Simulation summary

Calculations on the reaction Si-H + HF → Si-F + H2 of one molecule with one Si-H bond in a-SiC:H with 42 at.% H (modeled as Si40C44H60) (at one 1.49 Å bond picked for a low transition state, with the attacked Si bonded to H at 1.49, C at 1.86, C at 1.90 and C at 1.92 Å, and the leaving H to 1 Si, with the molecule beside it, before it reacts) with r²SCAN+rVV10 (remark: the glass is a bond-switching model) yield a distance from the attacked Si to the leaving H of 1.52 Å, a distance from the attacked Si to the molecule's F of 3.30 Å, a distance from the molecule's F to the transferred H of 0.95 Å and a distance from the leaving H to the transferred H of 1.56 Å.